Calculated properties

Compound; Symmetry; Functional; Result
ScNdSi; I4/mmm; r²SCAN+rVV10; "density 4.96 g/cm³; energy above competing phases -28 meV/atom; states at Fermi level 0.51 per eV per atom"
HgHf2N; P63/mmc; r2SCAN; "density 14.37 g/cm³; energy above competing phases -21 meV/atom; cohesive energy 5.63 eV/atom; states at Fermi level 0.30 per eV per atom"